amorphous SiO2 with 4.1 OH/nm², reaction Ru(chd)(CO)3 → Ru(chd)(CO)2* + CO (Ru(chd)(CO)3 = tricarbonyl(1,3-cyclohexadiene)ruthenium) at a full inhibitor layer of bis(dimethylamino)dimethylsilane (bound by SiMe2(NMe2)2 + H* → SiC4H12N* + C2H7N; 2.1 per nm²), lateral cell area 1.45 nm², under 10 Pa of gas
functional: transition-state theory on rev-vdW-DF2//r²SCAN+rVV10
remark: not checked against measurements; one patch of a glass that a learned potential made; the slab has a lower form; with estimated vibrations
log10 of the surface reaction rate constant relative to the adsorbed state, k in s⁻¹, T = 250 °C: -8.9

clean Cu(111) surface, reaction [C2H3O2]* + HfCp(NMe2)3 → NMe2* + [C2H3O2]Hf(C5H5)(NMe2)2* (HfCp(NMe2)3 = (cyclopentadienyl)tris(dimethylamido)hafnium) at a full inhibitor layer of acetic acid (bound by AcOH → C2H3O2* + ½ H2; 6.7 per nm²), lateral cell area 1.48 nm², under 10 Pa of gas
functional: transition-state theory on optB88-vdW//r²SCAN+rVV10
remark: not checked against measurements; a surface atom is drawn up, over an unknown barrier; from a constrained structure, not a true saddle; with estimated vibrations
log10 of the surface reaction rate constant relative to the adsorbed state, k in s⁻¹, T = 250 °C: -9.1

hydroxylated monoclinic HfO2(-111), with 2.3 terminal OH and 2.3 bridging OH per nm², reaction HfCl4 → HfCl3* + Cl*, 1.31 nm² cell, gas at 10 Pa
functional: transition-state theory on ωB97M-V//r²SCAN+rVV10
remark: r2SCAN+rVV10 missed its lab check on sticking probabilities; a higher saddle may lie on the way; other bonds change too
log10 of the surface reaction rate constant relative to the adsorbed state, k in s⁻¹, T = 250 °C: 9.1

β-Si3N4(0001) with 6.0 OH/nm² and 6.0 NH/nm², reaction O-[C3H9Si]* + Ru(EtCp)2 → O-Ru(EtCp)* + [C3H9Si]EtCp (Ru(EtCp)2 = bis(ethylcyclopentadienyl)ruthenium) at a full inhibitor layer of (dimethylamino)trimethylsilane (bound by SiMe3(NMe2) + H* → SiC3H9* + C2H7N; 2.0 per nm²), less one molecule per cell,, lateral cell area 1.50 nm², under 10 Pa of gas
functional: transition-state theory on optB88-vdW//r²SCAN+rVV10
remark: not checked against measurements; from a constrained structure, not a true saddle; the slab has a lower form; with estimated vibrations
log10 of the surface reaction rate constant relative to the adsorbed state, k in s⁻¹, T = 250 °C: -42.5